| Compound | Case | Method | Remark | Result |
|---|---|---|---|---|
| α-cristobalite SiO2(101) with 4.9 single silanols per nm² | reaction O-Mn(EtCp)* + NH3 → O-Mn(NH2)* + EtCpH (co-reactant's ligand exchange; following O-H* + Mn(EtCp)2 → O-Mn(EtCp)* + EtCpH; the grafted Mn is bonded to one O and one OH of the surface), 1.63 nm² cell | rev-vdW-DF2//r²SCAN+rVV10 | not checked against measurements | adsorption energy before reaction (negative if bound) -0.83 eV; reaction energy for the lowest-energy site found, between separated reactants and separated products 0.57 eV |
| Ge(110), with one F on each top Ge atom | etch step Cl2(g) → Cl (on its neighbour Ge) + Cl (on the site's own Ge), with the surface's Ge-Ge (the named bond) parted (the first reaction of Cl2 near the Ge-Ge chain bond of (*Ge)(*GeF)GeF2; once the site has reacted with 1 F2), 1.36 nm² cell | r²SCAN+rVV10 | not checked against measurements | adsorption energy before reaction (negative if bound) -0.36 eV; energy of reaction, separated reactants to product -2.52 eV |
| β-phase Si3N4 (0001) surface functionalized with chlorine at 6.0 atoms/nm² and NH at 6.0 groups/nm² | etch step (*N)2(*NH)SiCl + H2O(g) → (*N)2SiCl(OH)···*NH2 (H2O adding across the Si-N back bond (to *NH)), A_cell = 1.50 nm² | rev-vdW-DF2//r²SCAN+rVV10 | not checked against measurements | reactant adsorption energy (negative if bound) -0.15 eV; reaction energy ΔE at the best site identified (product minus isolated reactants) 1.40 eV |